| formula | space group | functional | remark | heat of formation [eV per atom] |
|---|---|---|---|---|
| Nb5AlC2 | P-6m2 | PBEsol | - | -0.4 |
| Sc2IrCrO8 | Cmmm, orthorhombic | PBEsol | - | -2.2 |
| NbSn2S6 | R-3 | PET-OMAD-S (machine-learned potential) | doubtful: it includes the strain energy of another functional's geometry | -0.6 |
| Fe3GaAl2 | P4/mmm, tetragonal | r2SCAN | doubtful: it relaxed to a cell whose proportions differ from the given one's by over 8% | -0.1 |
| Ni2Ag2Sn3 | Amm2, orthorhombic | r2SCAN | doubtful: it includes the strain energy of another functional's geometry | 0.2 |
| K9NTe3 | Pm-3m | PBEsol | - | -0.6 |
| Al4ZrGeO10 | Amm2, orthorhombic | HSE06 | doubtful: it includes the strain energy of another functional's geometry | -2.9 |
| Ca6In2O | Fm-3m, cubic | PBEsol | - | -0.9 |
| FeCo4Ni | P6/mmm | rVV10 | - | 0.1 |
| Ta4VTi5 | P4/mmm, tetragonal | PBEsol | - | 0.1 |
| SrCu2Ga2 | P4/nmm, tetragonal | r2SCAN | - | -0.3 |
| PdSe | P63/mmc, hexagonal | r²SCAN+rVV10 | - | -0.3 |
| Mg2SnBeSe4 | C2/m, monoclinic | TPSS | doubtful: it includes the strain energy of another functional's geometry | -0.8 |
| AgCuAu3Sn3 | P3m1 | r2SCAN | - | 0.0 |
| LaCeCu2Si2 | P-3m1 | PBEsol | - | -0.6 |
| IrHgO4 | P2/m | PBEsol | - | -0.4 |
| Hf2FePtSb2 | I-42d, tetragonal | r²SCAN+rVV10 | - | -0.7 |
| Sr2PI | R-3m, rhombohedral | HSE06 | - | -1.6 |
| Y3PbB | Pm-3m, cubic | PET-OMat-S (machine-learned potential) | - | -0.5 |
| HfTaSi3C5 | Cm, monoclinic | LDA | doubtful: it includes the strain energy of another functional's geometry | 0.0 |
| Sr2AuZn3 | Imm2, orthorhombic | r2SCAN | - | -0.4 |
| Mg2Sc2Ti | I4/mmm | PET-OMAD-S (machine-learned potential) | doubtful: it relaxed to a cell whose proportions differ from the given one's by over 8% | 0.0 |
| RuBi4Cl2 | I4/m, tetragonal | LDA | doubtful: it includes the strain energy of another functional's geometry | -0.4 |
| HfV2Te4 | Cm, monoclinic | LDA | doubtful: it includes the strain energy of another functional's geometry | -0.4 |
| LiRu3C | Pm-3m | RPA@PBEsol | doubtful: it includes the strain energy of another functional's geometry | 0.4 |
| Ti2TaFe | I4/mmm, tetragonal | PBEsol | - | -0.1 |
| ErFeC2 | Amm2, orthorhombic | PBEsol | - | -0.3 |
| SrGeH6 | R-3m, rhombohedral | r2SCAN | - | -0.1 |
| Zr4Te3SeH4I4 | R3m, rhombohedral | rVV10 | - | -1.0 |
| BaLiPt | P4/nmm, tetragonal | HSE06 | doubtful: it includes the strain energy of another functional's geometry | -0.6 |
| Mg3TaO4 | Cmmm, orthorhombic | r2SCAN | - | -2.4 |
| SrV2O6 | P-31m, trigonal | LDA | doubtful: it includes the strain energy of another functional's geometry | -2.9 |